| Formula | Method | Remark | Standard deviation among samples of the activation energy of the defect diffusivity D, charge +1, 100 to 400 °C [eV] |
|---|---|---|---|
| interstitial H in non-crystalline In-Sn oxide of metal ratio In:Sn = 9:1 | HSE06 + transition-state theory with r²SCAN prefactors | a learned potential made the glass; the activation energy is too high, to judge by measurements on In-Ga-Zn oxides | 0.18 |
| interstitial H in amorphous Sn-Zn oxide (Sn:Zn = 1:1) | HISS + transition-state theory with r²SCAN prefactors | a learned potential made the glass; the activation energy is too high, to judge by measurements on In-Ga-Zn oxides | 0.14 |